Calculated properties

A neutral native Ga interstitial (Ga_i) in Ga2ZnLa2 [No. 12] (30-atom cell) was studied in DFT-LDA, where its near-Fermi-level density of states (DOS, window half-width ≈ 0.4 eV) equals 0.678 states/eV per atom.
Within DFT-LDA, the (010) surface plane of Ga2CoMg [No. 14] (10.7 Å film) is found to have a work function Φ of 4.7 eV.
Substitutional Pb on the Sn site (PbSn) (site 2 of 2) in MgGeSn2O6 [No. 146] (1 in 8) was studied in MACE-MPA-0 (machine-learned potential), where its energy of substitution equals 0.6 eV.
Within DFT (r2SCAN), the (11-20) surface plane of NiPt2Si4 [No. 166] (5.7 Å film) is found to have a near-Fermi-level density of states (DOS, window half-width ≈ 0.2 eV) of 0.390 states/eV per atom.